DFT results

Calculations on interstitial H near the interface of SiO2 on the polar faces of Al0.25Ga0.75N (3.4 Å into the Al0.25Ga0.75N from interface 1, the metal face, (0001), of Al0.25Ga0.75N against SiO2, bonded to 1 N at charge +1, bonded to 2 Al + 1 Ga at charge -1) with DFT-HSE06 (remark: one site in one model; a metastable level; the H stays a proton, with its electrons on the stack's own atoms; its depth differs with its charge; this method missed its lab check; includes rebonding) yield a vertical CTL from q = -1 to q = 0 with respect to the Al0.25Ga0.75N VBM of 0.78 eV, an E_rel (q: -1 → 0, after the vertical transition) of 1.31 eV and a configuration coordinate displacement ΔQ for the 0/-1 transition of 9.3 amu^½ Å.